First-principles data

| compound | space group | system | theory | remark | surface energy per unit area [J m⁻²] |
|---|---|---|---|---|---|
| Mo₃Ta₂ | P4/mmm | (101) slab, 12.5-Å-thick slab | MACE-MPA-0 (machine-learned potential) | - | 3.3 |
| SnPd₄ | Fdd2 | (100) slab, 9.6-Å-thick slab | r2SCAN meta-GGA | doubtful: the cells may differ in a second way, such as a distortion that only some of them made, so their differences needn't come from the stated change | 1.1 |
| CaAs₂ | Pnma | (001) slab, 20.7-Å-thick slab | r2SCAN meta-GGA | - | 0.7 |
| PtCu2 | P-3m1 | (11-20) surface, 8.0 Å film | DFT-LDA | doubtful: it includes the strain energy of another functional's geometry | 2.5 |
| Cd₃Mg₂Se₂Te₃ | Imm2 | (100) slab, 4.5-Å-thick slab | r²SCAN+rVV10 | doubtful: it includes the strain energy of another functional's geometry | 0.4 |
| V5MnRu4 | P4/mmm | (101) surface, 11.5 Å film | HSE06 hybrid DFT | doubtful: it includes the strain energy of another functional's geometry | 2.9 |
| Cu2AsCl | P3m1 | (11-20) surface, 10.0 Å film | DFT (PBEsol) | - | 0.1 |
| Ga5PAs3Sb | R3m | (11-20) surface, 8.1 Å film | DFT (PBEsol) | - | 0.6 |
| AgTeI | C2/m | (010) slab, 10.5-Å-thick slab | r2SCAN meta-GGA | - | 0.3 |
| Ru₂GeSi | P2₁ | (001) slab, 9.5-Å-thick slab | PET-MAD-S 1.6 (machine-learned potential) | - | 2.3 |
| In₂SbSe | P4/mmm | (110) slab, 8.9-Å-thick slab | DFT (PBEsol) | - | 0.3 |
| Sr3PtGa3Ge2 | P-62m | (10-10) surface, 6.2 Å film | HSE12s | doubtful: it includes the strain energy of another functional's geometry | 0.9 |
| hafnium monoboride | Cmcm | (001) slab, 11.2-Å-thick slab | DFT (PBEsol) | - | 3.0 |
| Ti₆CN₂ | P4₂/mnm | (001) slab, 18.2-Å-thick slab | PET-MAD-S 1.6 (machine-learned potential) | - | 2.9 |
| K₂HOBr | P2₁/m | (100) slab, 12.6-Å-thick slab | MACE-MPA-0 (machine-learned potential) | - | 0.2 |
| Cd₂MgSSe₂ | Immm | (100) slab, 7.8-Å-thick slab | DFT (PBEsol) | - | 0.6 |
| MnFe5Ni4 | P4mm | (110) surface, 6.9 Å film | SevenNet-l3i5 (machine-learned potential) | - | 1.9 |
| NbNiGe | I4/mmm | (001) surface, 19.3 Å film | r²SCAN-L | doubtful: it includes the strain energy of another functional's geometry | 1.8 |
| Zr3SiO | Cmcm | (100) surface, 3.5 Å film | r2SCAN meta-GGA | - | 1.8 |
| AlTi₂ | P6₃/mmc | (101̄0) slab, 7.8-Å-thick slab | DFT (PBEsol) | - | 2.4 |
| In2AlAs2Sb | Cm | (010) surface, 10.8 Å film | r2SCAN meta-GGA | - | 0.6 |
| PtIr | R3̄m | (101̄1) slab, 7.1-Å-thick slab | r2SCAN meta-GGA | - | 2.2 |
| Zn₅MnHf₆ | Immm | (001) slab, 6.8-Å-thick slab | HISS | doubtful: it includes the strain energy of another functional's geometry | 2.0 |
| PtMo₅Nb₆ | Immm | (001) slab, 20.3-Å-thick slab | HSE06 hybrid DFT | doubtful: it includes the strain energy of another functional's geometry | 3.2 |
| iridium diboride | Pmmn | (001) slab, 8.0-Å-thick slab | r2SCAN meta-GGA | - | 2.5 |
| InCu₂ | Cmcm | (001) slab, 10.7-Å-thick slab | DFT (PBEsol) | - | 1.1 |
| Mo₂TaCN₂ | P6̄m2 | (112̄0) slab, 7.2-Å-thick slab | DFT (PBEsol) | - | 3.2 |
| CrInO₃ | Pnma | (001) slab, 10.3-Å-thick slab | LDA+U | not the ground state; doubtful: it includes the strain energy of another functional's geometry | 1.9 |
| KCO2H | Cmcm | (100) surface, 11.7 Å film | HISS | doubtful: it includes the strain energy of another functional's geometry | 0.3 |
| MnMgSi | P4/nmm | (100) slab, 3.8-Å-thick slab | HSE06 hybrid DFT | doubtful: it includes the strain energy of another functional's geometry | 1.2 |
| VHfO₄ | P2₁/c | (001) slab, 4.9-Å-thick slab | r2SCAN meta-GGA | - | 1.2 |
| LaPdSn | Pnma | (001) surface, 11.9 Å film | optB88-vdW | doubtful: it includes the strain energy of another functional's geometry | 1.4 |